Compound & Symmetry & Theory & Remark & Result \\
\hline
Li$_2$HgMnCl$_6$ & R3, no. 146 & r²SCAN+U & - & magnetic moment 0.00 μB per atom \\
SrSbBr & P2$_1$/m, no. 11 & hybrid DFT (HSE06) & - & calculated electronic band gap 0.00 eV \\
C4H14Cl2N2OV & C2/c & r²SCAN+rVV10 & - & nitrogen 2p occupation number per atom 3.6; centre of gravity of the occupied N 2p states with respect to the top of the valence band -5.86 eV; hydrogen 1s occupation number per atom 0.6; centre of gravity of the occupied H 1s states with respect to the top of the valence band -6.05 eV; vanadium 3d occupation number per atom 3.2; centre of gravity of the occupied V 3d states with respect to the top of the valence band -3.00 eV \\
PtCu$_5$Au$_2$ & I4/mmm, no. 139 & DFT (r2SCAN) & - & unscreened free-carrier plasma energy ħω_p 6.90 eV; minimum principal-axis bare plasma energy ħω_p,min 6.64 eV; Q$_{LSP}$ (−ε′/ε″) at 633 nm 0.77; solar absorptance of an opaque sample 29 %; fraction of daylight transmitted by a 10-nm-thick film 31 %; hyperbolic window width 0.00 eV \\
BaIrF$_6$ & R$\bar{3}$, no. 148 & r²SCAN shifted to the HSE06 gap & - & n$_∞$ 1.61; optical dielectric constant 2.59; real part of the complex refractive index at 589 nm 1.76; birefringence in the long-wavelength limit 0.019; refractive-index anisotropy at 589 nm 0.100; direct absorption edge (α = 1 μm⁻¹) 2.19 eV \\
Y$_3$CoGa$_5$ & P$\bar{6}$2m, no. 189 & DFT (r2SCAN) & - & E$_{form}$ -0.66 eV atom⁻¹ \\
KCdFe$_2$Br$_8$ & C2/m, no. 12 & hybrid DFT (HSE06) & - & max. abs. magnetic moment per Fe atom (within atomic spheres) 3.95 Bohr magnetons; max. abs. magnetic moment per Br atom (within atomic spheres) 0.17 Bohr magnetons \\
BaRuO4 & P21/c & DFT (r2SCAN) & - & ratio of bulk to shear moduli (K/G) 2.65; longitudinal speed of sound 3.88 km/s; transverse speed of sound 1.95 km/s; Debye-averaged speed of sound 2.18 km/s; characteristic Debye temperature Θ 251 K; minimum phonon thermal conductivity 0.65 W/(m·K) \\
CsRaTaS$_4$ & P2$_1$/m, no. 11 & r²SCAN+rVV10 & - & average Bader volume of Cs 39.2 Å^3; average Bader volume of Ra 30.9 Å^3; average Bader volume of Ta 14.4 Å^3; average Bader volume of S 36.0 Å^3 \\
LiY$_2$AgS$_4$ & P2/m, no. 10 & r²SCAN+SOC & - & valence-band spin splitting 0.00 meV; coefficient α of the SOC-induced valence-band spin splitting 0.00 eV Å; spin splitting of the conduction band 0.00 meV; conduction-band spin-splitting constant α 0.00 eV Å \\
Zr$_3$Ru$_2$Au & P4/mmm, no. 123 & DFT (r2SCAN) & - & volume-normalised absorption cross-section of a small spherical particle in water over 400–700 nm 14 μm²/μm³; volume-normalised absorption cross-section of a small spherical particle in water over 700–1350 nm 4.8 μm²/μm³ \\
Y$_6$P$_5$Te & C2/m, no. 12 & DFT (r2SCAN) & metallic, and in good metals electrons carry most of the heat & ratio of bulk to shear moduli (K/G) 1.43; longitudinal speed of sound 5.94 km/s; transverse speed of sound 3.57 km/s; Debye-averaged speed of sound 3.95 km/s; characteristic Debye temperature Θ 409 K; minimum phonon thermal conductivity 0.88 W/(m·K) \\
EuOF & R-3m & r²SCAN shifted to the HSE06 gap & - & n$_∞$ 1.84; optical dielectric constant 3.39; real part of the complex refractive index at 589 nm 1.88; birefringence in the long-wavelength limit 0.014; refractive-index anisotropy at 589 nm 0.020; Abbe's number 22 \\
Hf$_3$Au$_5$ & P4/mmm, no. 123 & DFT (r2SCAN) & - & plasma energy ħω_p 2.77 eV; root-mean-square Fermi velocity 3.51 ×10⁵ m/s; λ × ρ$_0$ 24.4 ×10⁻¹⁶ Ω m²; ω$_p$,min 1.72 eV; maximum plasma frequency 3.17 eV; product of resistivity and electron mean free path along the most favourable axis 19.2 ×10⁻¹⁶ Ω m² \\
ErCd2 & P6/mmm & DFT (r2SCAN) & - & G 35.8 GPa; Young's modulus of elasticity 90.7 GPa; negative ratio of transverse to axial strain 0.27; volumetric mass density 9.21 g/cm3; hydrostatic bulk modulus 62.2 GPa; universal anisotropic index 0.36 \\
FrGaO$_2$ & Ima2, no. 46 & DFT (r2SCAN) & - & average Bader volume of Fr 33.2 Å^3; average Bader volume of Ga 8.5 Å^3; average Bader volume of O 16.2 Å^3 \\
Ba$_4$Al$_3$Sn & Pmm2, no. 25 & DFT (r2SCAN) & - & maximum ρλ over the transport axes 159 ×10⁻¹⁶ Ω m²; current spin polarization 14 % \\
NbO2F & Amm2 & DFT (r2SCAN) & - & average volume per atom 15.1 A^3/atom \\
MgCdCr$_4$Se$_8$ & F$\bar{4}$3m, no. 216 & DFT (r2SCAN) & - & magnetization 0.45 T \\
NaCaPS$_4$ & P2$_1$/m, no. 11 & r²SCAN shifted to the HSE06 gap & - & direct absorption edge (α = 1 μm⁻¹) 4.08 eV; calculated energy difference ΔE (absorption onset minus band gap) 0.55 eV; direct absorption edge (α = 10 μm⁻¹) 4.61 eV; direct absorption coefficient at 589 nm 0.00 per μm; theoretical maximum power conversion efficiency of a 0.5 μm thick solar cell from direct absorption 0.1 % \\
NiBi$_3$ & P2$_1$/m, no. 11 & r²SCAN+rVV10 & - & hyperbolic window width 0.00 eV; average interband ε₂ between 800 and 2500 nm 46 \\
RaCuOsO5 & C2/c & r²SCAN+U & - & average Bader volume of Ra 25.6 Å^3; average Bader volume of Cu 13.1 Å^3; average Bader volume of Os 9.6 Å^3; average Bader volume of O 13.0 Å^3 \\
KCaReH$_9$ & Pnma, no. 62 & DFT (r2SCAN) & - & maximum ρλ over the transport axes 241 ×10⁻¹⁶ Ω m² \\
AgGeBO$_4$ & I$\bar{4}$, no. 82 & DFT (r2SCAN) & - & E$_{form}$ -1.70 eV atom⁻¹ \\
Bi2Sb2S3 & R-3m & hybrid DFT (HSE06) & - & calculated E$_g$ (with SOC) 0.20 eV \\
Y$_2$MnGe$_4$O$_{12}$ & Cmme, no. 67 & r²SCAN+U & - & d$_{NN}$(Ge–O) 1.72 Å; d$_{NN}$(Mn–O) 2.13 Å; d$_{NN}$(Y–O) 2.20 Å \\
Zr$_2$NiIr$_2$CuAl$_2$ & P$\bar{4}$m2, no. 115 & DFT (r2SCAN) & - & d ln M/d ln V 0.74; hydrostatic bulk modulus 184 GPa \\
Sr$_2$Ag$_4$InSn$_3$ & P$\bar{4}$m2, no. 115 & DFT (r2SCAN) & - & electric field gradient (EFG) V$_{zz}$ at strontium nuclei 2.22 ×10²¹ V/m²; asymmetry parameter of the electric field gradient at Sr 0.35; absolute value of eQV_zz/h at the strontium nucleus 16.4 MHz; frequency of the uppermost Sr NQR line 2.70 MHz; electric field gradient (EFG) V$_{zz}$ at indium nuclei -7.36 ×10²¹ V/m²; asymmetry parameter of the electric field gradient at In 0.00 \\
K2BaCd2O4 & C2/m & DFT (r2SCAN) & - & absolute value of eQV_zz/h at the barium nucleus 69.9 MHz; frequency of the uppermost Ba NQR line 39.4 MHz; electric field gradient (EFG) V$_{zz}$ at cadmium nuclei -22.3 ×10²¹ V/m²; asymmetry parameter of the electric field gradient at Cd 0.26 \\
CaMg14VO16 & Pmmm & r²SCAN+U & - & absolute value of eQV_zz/h at the vanadium nucleus 5.08 MHz; frequency of the uppermost V NQR line 1.08 MHz \\
LaRhAg$_2$ & I4/mmm, no. 139 & DFT (r2SCAN) & - & electric field gradient (EFG) V$_{zz}$ at lanthanum nuclei -8.25 ×10²¹ V/m²; asymmetry parameter of the electric field gradient at La 0.00; absolute value of eQV_zz/h at the lanthanum nucleus 41.1 MHz; frequency of the uppermost La NQR line 8.80 MHz; electric field gradient (EFG) V$_{zz}$ at rhodium nuclei -15.7 ×10²¹ V/m²; asymmetry parameter of the electric field gradient at Rh 0.00 \\
Sr$_2$LaPuO$_6$ & P2$_1$/c, no. 14 & r²SCAN+U & - & magnetic moment 0.00 μB per atom \\